When the reaction MoOF4 → MoF4* + O* at a full inhibitor layer of butanethiol (bound by BuSH → C4H9S* + ½ H2; 6.1 per nm²), less one molecule per cell, on clean W(110) (1.48 nm² supercell, gas pressure 10 Pa) is calculated with transition-state theory on rev-vdW-DF2//r2SCAN+rVV10 (remark: not checked against measurements; from a constrained structure, not a true saddle; the rate leaves out the wait in a deeper state, so may be far too fast; the reference layer relaxed to a lower form; the top may be a constrained point on the way into the layer; with estimated vibrations), the log10(k_rev/s⁻¹) at 400 °C is -2.3 and the decadic logarithm of the reaction probability per incident molecule at 400 °C is 0.0.

When H2 adsorbed on β-Si3N4(0001) with 6.0 OH and 6.0 NH per nm², carrying the product of O-H* + RuCpEt(CO)2 → O-Ru(C5H5)(CO)2* + C2H6 (1.50 nm² of surface per supercell) is calculated with r2SCAN+rVV10 (remark: not checked against measurements; the slab has a lower form), the energy of molecular adsorption, with negative values meaning bound is -0.08 eV.

We ran optB88-vdW//r2SCAN+rVV10 on the reaction Ru(dmbd)(CO)3 → RuC9H10O3* (in which its C bonds to the surface's O; Ru(dmbd)(CO)3 = tricarbonyl(2,3-dimethylbutadiene)ruthenium) on clean, unfunctionalized surface of amorphous Al2O3 (1.11 nm² of surface per supercell) (remark: not checked against measurements; one patch of a glass that a learned potential made) and found that its reaction energy from the separated reactants to the adsorbed products is -1.19 eV.

When the reaction Si-H* + Hf(NEtMe)4 → Si-Hf(NEtMe)3* + HNEtMe (Hf(NEtMe)4 = tetrakis(ethylmethylamido)hafnium) on hydrogen-passivated Si0.5Ge0.5(100)-(2×1) surface with a single H on every dimer atom (1.22 nm² supercell, gas pressure 10 Pa) is calculated with transition-state theory on r2SCAN+rVV10 (remark: this method missed its lab check on sticking probabilities; crowded by its periodic images; one random arrangement of the alloy; with estimated vibrations), the log10(r_net / s⁻¹) per site at 150 °C, competing reactions neglected is -1.4, the log10(r_net / s⁻¹) per site at 250 °C, competing reactions neglected is -2.0, the log10(r_net / s⁻¹) per site at 350 °C, competing reactions neglected is -2.4 and the log10(r_net / s⁻¹) per site at 450 °C, competing reactions neglected is -2.6.